DFT results

Crystal  Symmetry  Case  Functional  Remark  Result  observed
Co7Ge3  C2/m  (110) surface, 14.3 Å film  DFT (PBEsol)  -  average nearest-neighbor distance 2.338 Å; distance between the top and bottom atomic planes of the slab 13.15 Å; shortest interatomic distance d_min 2.274 Å  -
Sr2CuO2At  R-3m, No. 166  neutral point defect Cu_{At}, 42-atom simulation cell, with respect to the elemental phases  PET-MAD-S 1.6 (machine-learned potential)  -  formation energy E_f 4.16 eV  -
MgGeO3  P21/m  sheet, 2 layers  r2SCAN+D3(BJ)  -  E_vac − E_VBM 8.34 eV  -
RhCoAl2  Fm-3m, No. 225  point defect Fe_{Co}, site fraction 1/8  r2SCAN+rVV10  -  substitutional energy 0.48 eV  -
Ge2Si5C  Cm, No. 8  -  DFT (PBEsol)  -  density of states within about 0.4 eV of the Fermi energy 0.101 states/eV per atom  -
tetragonal tungsten(VI) oxide  P4/nmm, No. 129  point defect Hf_{W}, 25% Hf doping  HSE06 hybrid DFT  doubtful: the cells may be in different spin or electronic states, so their differences needn't come from the stated change  calculated largest energy gap near the Fermi level 2.181 eV  undoped WO3 (phase not stated): band gap = 2.8 eV (indirect, approximate)
AgInZrTe3  P21/m, No. 11  -  PET-OMat-S (machine-learned potential)  -  compression modulus 24 GPa  -
manganese aluminum (MnAl)  Pm-3m, No. 221  point defect Be_{Mn}, 12.5% Be doping  vdW-DF-cx  -  density of states within about 0.4 eV of the Fermi energy 0.912 states/eV per atom; spin polarization near the Fermi level -63.93 %; total magnetization of the cell 12.33 Bohr magnetons; maximum local spin moment 2.250 Bohr magnetons  -